| Compound | Theory | Remark | Activation energy relative to the separately adsorbed reactants [eV] |
|---|---|---|---|
| reaction CH3C(O)CHC(CH2)O* + O* → CH2C(O)CHC(CH2)O* + OH* on the Ru(10-11) surface | optB88-vdW//rev-vdW-DF2 | the same calculation in rev-vdW-DF2 missed its lab check | 1.15 |
| reaction CH3CCCCH2* + O* → CH3CCCCH* + OH* on the Mo(110) surface | rev-vdW-DF2 | this method missed its lab check | 1.23 |
| reaction RhCl(CO)2* + Al* → Rh(CO)2* + AlCl* on the Rh(211) surface | rev-vdW-DF2 | this method missed its lab check; a lower path, on which other bonds change too, may exist | 0.28 |
| reaction TiI4* + SiCl3* → TiI3* + SiCl3I* on Si-terminated C49-TiSi2(021) (axes a < c < b) | r²SCAN+rVV10//rev-vdW-DF2 | the same calculation in rev-vdW-DF2 missed its lab check; the surface itself rearranges; close to its periodic image, so may depend on the cell's size; further bonds break past the saddle | 1.10 |